Compound & Space group & System & Method & Remark & Result & observed \\
\hline
GaPdPtZn & P4mm & - & DFT (PBEsol) & - & near-Fermi-level density of states (DOS, window half-width ≈ 0.2 eV) 0.270 states/eV per atom; average vF 8.487 10⁵ m/s; shear modulus (VRH average) 53.69 GPa; Hill Young's modulus EH 146.7 GPa; elastic stiffness constant C11 280.8 GPa; elastic stiffness constant C12 112.5 GPa & - \\
RbAg3F6 & Cmmm & - & WC & - & near-Fermi-level density of states (DOS, window half-width ≈ 0.2 eV) 0.420 states/eV per atom & - \\
Au2CoIrSc4 & R-3m & - & DFT (r2SCAN) & - & near-Fermi-level density of states (DOS, window half-width ≈ 0.2 eV) 0.533 states/eV per atom; degree of spin polarisation around EF -5.44 %; maximum local spin moment 1.555 μB & - \\
FeIn2 & Fddd & - & PBEsol+SOC & not the ground state & near-Fermi-level density of states (DOS, window half-width ≈ 0.2 eV) 0.889 states/eV per atom; maximum local spin moment 2.110 μB; largest single-atom μ_orb (magnitude) 0.132 μB & - \\
AlMoRu & P-6m2 & - & r2SCAN+rVV10 & - & near-Fermi-level density of states (DOS, window half-width ≈ 0.2 eV) 0.627 states/eV per atom; average vF 5.085 10⁵ m/s & - \\
InLi8 & I4/mmm & - & DFT (PBEsol) & doubtful: the k-mesh, or the interpolation on it, may be too coarse & near-Fermi-level density of states (DOS, window half-width ≈ 0.2 eV) 0.401 states/eV per atom & - \\
Sc2TiNbGe2 & P-4m2 & - & DFT (PBEsol) & - & near-Fermi-level density of states (DOS, window half-width ≈ 0.2 eV) 0.880 states/eV per atom & - \\
PbGe3 & P-4m2 & -1% biaxial strain in the (110) plane & MGGAC & - & near-Fermi-level density of states (DOS, window half-width ≈ 0.2 eV) 0.016 states/eV per atom & - \\
Hf2Ni3Si4 & P-3m1 & cell parameters taken from Ti2Ni3Si4 & OFR2 & - & near-Fermi-level density of states (DOS, window half-width ≈ 0.2 eV) 0.422 states/eV per atom & - \\
Ir6ScV & P4/mmm & under +2.25% shear between [100] and [001] & DFT-LDA & - & near-Fermi-level density of states (DOS, window half-width ≈ 0.2 eV) 0.783 states/eV per atom & - \\
FeSn & P6/mmm & cell parameters taken from FeGe & MS2 & - & near-Fermi-level density of states (DOS, window half-width ≈ 0.2 eV) 0.496 states/eV per atom; degree of spin polarisation around EF -44.13 %; maximum local spin moment 1.292 μB & unstrained FeSn (B35, P6/mmm): ordered moment = 1.5 μB (for Fe, 77 K) \\
Ge2Rh & Fm-3m & - & rSCAN & - & near-Fermi-level density of states (DOS, window half-width ≈ 0.2 eV) 0.388 states/eV per atom; average vF 7.829 10⁵ m/s & - \\
C15 Co2Sc & - & - & DFT-LDA & - & near-Fermi-level density of states (DOS, window half-width ≈ 0.2 eV) 1.250 states/eV per atom; maximum local spin moment 0.000 μB & - \\
Ag2AlSc4Tl & R-3m & - & BLYP & - & near-Fermi-level density of states (DOS, window half-width ≈ 0.2 eV) 0.821 states/eV per atom & - \\
RuV & Imma & - & BEEF-vdW & - & near-Fermi-level density of states (DOS, window half-width ≈ 0.2 eV) 0.946 states/eV per atom; average vF 3.510 10⁵ m/s & - \\
AuCdY4Zn2 & Pmm2 & biaxial ε∥ = +2.25%, (100) plane & DFT (PBEsol) & - & near-Fermi-level density of states (DOS, window half-width ≈ 0.2 eV) 0.894 states/eV per atom; E_strained − E_unstrained 6.052 meV per atom; average in-plane stress (tensile positive) 1.955 GPa & - \\
SrIn & R-3m & started as R-3m & DFT-LDA & - & near-Fermi-level density of states (DOS, window half-width ≈ 0.2 eV) 0.363 states/eV per atom; average vF 3.076 10⁵ m/s & - \\
PtPd6Ag & P4/mmm & - & DFT (PBEsol) & - & near-Fermi-level density of states (DOS, window half-width ≈ 0.2 eV) 1.750 states/eV per atom & - \\
PtRh4 & I4/m & - & vdW-DF3-opt2 & - & near-Fermi-level density of states (DOS, window half-width ≈ 0.2 eV) 1.463 states/eV per atom & - \\
Cu2La3Sn4 & C2/m & biaxial ε∥ = +2%, (100) plane & DFT (PBEsol) & - & near-Fermi-level density of states (DOS, window half-width ≈ 0.2 eV) 0.414 states/eV per atom; E_strained − E_unstrained 9.314 meV per atom; average in-plane stress (tensile positive) 2.820 GPa & - \\
BaAu2BiSb & P21/m & - & DFT (r2SCAN) & doubtful & near-Fermi-level density of states (DOS, window half-width ≈ 0.2 eV) 0.342 states/eV per atom & - \\
BiCa2IrO6 & P-1 & cell parameters taken from Sr2IrBiO6 & DFT-LDA & - & near-Fermi-level density of states (DOS, window half-width ≈ 0.2 eV) 0.672 states/eV per atom; maximum local spin moment 0.000 μB & - \\
RuB2-type B2Os & - & - & rSCAN & - & near-Fermi-level density of states (DOS, window half-width ≈ 0.2 eV) 0.185 states/eV per atom & - \\
Ag7Cu3 & C2/m & at 12 GPa & r2SCAN+D3(BJ)-ATM & - & near-Fermi-level density of states (DOS, window half-width ≈ 0.2 eV) 0.241 states/eV per atom & - \\